* monoclinic CaHfSiO5 [C2/c, No. 15]: SevenNet-0+D3(BJ) (machine-learned potential) lowest q = 0 optical phonon frequency ν_opt (minus sign if imaginary) -34.84 1/cm
* 1T-VS2, +2.25% shear strain between [11-20] and [0001]: r²SCAN D(E) averaged from about 0.2 eV below to about 0.2 eV above EF 0.337 states/eV per atom, mean Fermi velocity ⟨vF⟩ 1.500 10⁵ m/s, spin polarization ratio near the Fermi energy 69.45 %, max. atomic spin moment ms 1.093 Bohr magnetons
* orthorhombic CaTa2O6 [Imm2, No. 44]: HSE calculated smallest valence-to-conduction band gap at the same k-point 4.124 eV
* tetragonal TiRhPtAl [I-4m2, No. 119], on the lattice of TiCoPtAl: r2SCAN-L calculated band gap Eg 0.00 eV
* spinel MgTi2O4, +3% biaxial strain in the (110) plane: PET-OMat-S (machine-learned potential) (remark: without LO-TO splitting) top zone-centre optical mode 594 1/cm
* Sc4PdNi2Cu [R-3m]: GGA-PBEsol (remark: without LO-TO splitting) top zone-centre optical mode 257 1/cm
* hexagonal ScTiN [P-6m2, No. 187], on the lattice of ScZrN: HSE D(E) averaged from about 0.2 eV below to about 0.2 eV above EF 0.260 states/eV per atom
* hexagonal MoAs [P6_3/mmc, No. 194]: HISS D(E) averaged from about 0.2 eV below to about 0.2 eV above EF 0.293 states/eV per atom
* tetragonal KBaSF [P4/nmm, No. 129]: CAM-B3LYP calculated smallest valence-to-conduction band gap at the same k-point 6.655 eV
* orthorhombic Ga5AlSb6 [Pmm2, No. 25]: HSE calculated band gap Eg 0.96 eV
* monoclinic InGaB3P5 [Cm, No. 8]: GGA-PBEsol volume 15.3 Å3/atom
* monoclinic GaAl2N2P [Cm, No. 8], +2.4% biaxial strain in the (100) plane: HSE calculated smallest valence-to-conduction band gap at the same k-point 1.232 eV
* tetragonal SrCr2C2 [I4/mmm, No. 139], +1% biaxial strain in the (001) plane: LDA volume 13.6 Å3/atom
* FeCo2InGa3 [C2/m]: r²SCAN (remark: doubtful) average distance d_avg from In to the 6 nearest atoms 2.563 angstrom, average distance d_avg from Ga to the 6 nearest atoms 2.531 angstrom
* rhombohedral LaNi2Si [R-3m, No. 166]: r²SCAN mean Fermi velocity ⟨vF⟩ 4.590 10⁵ m/s, Drude plasma energy ħω_p averaged over directions 4.936 eV, basal-plane Drude plasma energy ħω_p 5.614 eV, intraband plasma frequency ωp (E ∥ c) 3.172 eV, directionally averaged resistivity–mean free path product 11.94 10⁻¹⁶ Ω m², (ρλ)_ab 9.364 10⁻¹⁶ Ω m²
* orthorhombic CsAg2I3 [Immm, No. 71]: MS1 ΔEf -0.76 eV per atom
* 3R-AgInO2, +0.8% biaxial strain in the (11-20) plane: HSE calculated band gap Eg 1.58 eV [measured: unstrained AgInO2 (R-3m): band gap 2.0 eV]
* ZrHf2SSe5 [P3m1], at 1 GPa: rSCAN calculated smallest valence-to-conduction band gap at the same k-point 1.197 eV
* orthorhombic YGeBi [Cmcm, No. 63]: r2SCAN-L volume 25.6 Å3/atom
* cubic AgCs2AlF6 [Fm-3m, No. 225]: HSE06+BSE binding energy Eb of the lowest-energy direct exciton 2.684 eV, refractive index at 589 nm including excitonic effects 1.605
* tetragonal CeFeGe3 [I4mm, No. 107], -2% uniaxial strain along [001]: HSE D(E) averaged from about 0.2 eV below to about 0.2 eV above EF 0.338 states/eV per atom, energy relative to the unstrained structure 3.527 meV atom⁻¹, applied uniaxial stress (σ > 0 for tension) -3.252 GPa
* Mo2RhNi [Pmmm]: BEEF-vdW volume 14.1 Å3/atom
* rhombohedral B3N2As [R32, No. 155]: rev-vdW-DF2 (remark: without LO-TO splitting) top zone-centre optical mode 1250 1/cm
* rhombohedral Zr3VC2N2 [R-3m, No. 166]: MS-B86bl (remark: not the ground state; doubtful) D(E) averaged from about 0.2 eV below to about 0.2 eV above EF 0.358 states/eV per atom
* monoclinic RbHBrI [Pm, No. 6]: r²SCAN ΔEf -1.09 eV per atom
* orthorhombic CaInCl3 [Cmcm, No. 63]: MACE-MPA-0 (machine-learned potential) (remark: without LO-TO splitting) top zone-centre optical mode 221 1/cm
* cubic Y2PtAg [Fm-3m, No. 225]: optPBE-vdW ΔEf -0.84 eV per atom
* tetragonal Cs2K2OAt2 [I4/mmm, No. 139], on the lattice of Cs2Rb2OAt2: r²SCAN (remark: without LO-TO splitting) top zone-centre optical mode 277 1/cm
* orthorhombic In2Al2N3Sb [Pmm2, No. 25]: TM ΔEf -0.34 eV per atom
* rhombohedral LiSnAs [R-3m, No. 166]: PET-OMAD-S (machine-learned potential) bulk modulus B0 40 GPa
* hexagonal BaAl5 [P6/mmm, No. 191]: GGA-PBEsol c-axis resistivity scaling figure of merit (ρ0λ) 28.12 10⁻¹⁶ Ω m²
* Rb2KTeF [P4/mmm]: r²SCAN low-frequency dielectric constant 9.2